First-principles data

Crystal, System, Theory, Remark, Result
(100) silicon with a 2×1 dimer reconstruction and every dimer atom singly H-terminated, "etch step H2O2(g) → OH (on the site's neighbour Si) + OH (on the site's own Si), with the surface's Si-Si parted (the first reaction of H2O2 near the Si-O back bond of (*O)2(*SiH)SiH; O inserted in two of its back bonds), 1.18 nm² surface cell", r2SCAN+rVV10, "its k-points omit Γ, so the gap may be too wide", "E_HOMO (slab, before reaction, vs. vacuum) -5.26 eV; LUMO level of the slab before the etch step (E_vac = 0) -3.48 eV"
amorphous Si3N4 with 4.3 × 10¹⁴ F/cm² and 4.3 × 10¹⁴ NH/cm², "etch step (*N)SiF3 + FNO(g) → *N(NO) + SiF4(g) (FNO breaking the last Si-N back bond; once the site has reacted with 2 HF), scission of the 1.67 Å bond at the Si with starting bonds Si-F 1.57, 1.58, 1.58 Å and Si-N 1.67 Å, in-plane cell area 1.16 nm²", r2SCAN+rVV10, "its edge-sharing tetrahedra may be unusually reactive; one patch of a glass that a learned potential made; one site of one small amorphous model; the surface is metastable, as it has a lower form", "slab HOMO energy vs. vacuum after reaction, with any gas-phase product removed -6.36 eV; lowest unoccupied energy level of the slab relative to vacuum after the reaction step and removal of any gaseous product -3.55 eV; dipole moment change Δμ_z per cell (z pointing out of the surface, after minus before the step, any volatile product removed) -0.20 e Å"
amorphous SiO2 with 4.1 OH per nm², "full inhibitor layer of methoxytrimethylsilane (bound by SiMe3(OMe) + H* → SiC3H9* + CH4O), 1.45 nm² cell, 2.8 molecules per nm²", r2SCAN+rVV10, one patch of a glass that a learned potential made; the slab has a lower form; this layer may not form, E_HOMO − E_vac of the slab -6.93 eV; slab CBM position on the absolute (vacuum) energy scale -1.23 eV